We ran r2SCAN meta-GGA on AlCsSe2 (C2/c) and found that its density is 4.10 g/cm³, its energy above competing phases is 11 meV/atom and its cohesive energy is 3.72 eV/atom.